Simulation summary

the cesium gold bromide Cs3Au2Br (P4/mmm, No. 123) was studied in r2SCAN shifted to the HSE06 gap, where its index of refraction at 589 nm for light polarized perpendicular to the c-axis equals 2.44 and its n_c(589 nm) equals 2.34.
intermetallic Pd6AgBi2 (C2/m, No. 12) was studied in DFT (r2SCAN), where its plasma energy equals 4.23 eV, its root mean square (RMS) electron velocity on the Fermi surface equals 5.50 ×10⁵ m/s, its electrical resistivity times electron MFP equals 16.2 ×10⁻¹⁶ Ω m², its lowest free-carrier plasma energy equals 3.62 eV, its maximum plasma frequency equals 4.79 eV and its best-axis ρλ equals 13.0 ×10⁻¹⁶ Ω m².
intermetallic BaSr5Ca6 (Immm, No. 71) was studied in DFT (r2SCAN), where its logarithmic volume derivative of the magnetic moment equals 2.58 and its K equals 13.8 GPa.
Within DFT (r2SCAN), NaZnInS3O12 (R3c, No. 161) is found to have an average Bader charge of Na of 0.92 e, an average Bader charge of Zn of 1.54 e, an average Bader charge of In of 2.18 e, an average Bader charge of S of 4.13 e and an average Bader charge of O of -1.42 e.